Computed values

bare Au(111), ordered monolayer of the phosphonic acid C10H6F17O3P (R-PO(OH)2 → RPO3H* + ½ H2, R = 1H,1H,2H,2H-perfluorodecyl), 2.29 molecules per nm², 1 per cell | optB88-vdW on rev-vdW-DF2 geometries (remark: not checked against measurements; without the herringbone reconstruction) | reaction energy per molecule (from the uncoated surface and the gas, negative if favourable) -1.52 eV
Al at the Cu(111)/Ta$_{2}$N(0001) coincidence interface (trigonal Ta$_{2}$N, Ta-terminated), solute coverage 1 atom per 0.72 nm², 13:9 coincidence cell, 13.9° rotation, Ta$_{2}$N strained -1.2% and -1.2% | PBEsol (remark: the same calculation in r2SCAN missed its lab check; an idealized interface, with no sites tried inside the Ta2N; the conductor would break within itself first) | Rice-Wang change in the work of separation per solute atom (negative if embrittling) (solute on the Ta2N fracture surface) 0.59 eV
Pt-substituted NiAl(110) (one Al replaced in the terminating Al/Ni plane) | rev-vdW-DF2 (remark: this method missed its lab check on pure metals) | substitution energy (Pt taken from solid Pt, Al returned to solid Al) 0.82 eV | segregation energy (from the like site 4.2 Å deep, negative if this site is favored) 0.20 eV
Al self-diffusion along the coincidence interface of Al(111) with Ti-terminated TiN(111), coincidence-site match of 13:12 surface cells, θ = 16.1°, TiN strain -1.7%, -1.7% | r2SCAN (remark: this method missed its lab check; an idealized interface) | migration barrier of the Al vacancy (along [-101]) 0.48 eV | migration barrier of the Al vacancy (along [1-21]) 0.48 eV | migration barrier of the Al self-interstitial (along [-101]) 0.34 eV | migration barrier of the Al self-interstitial (along [1-21]) 0.34 eV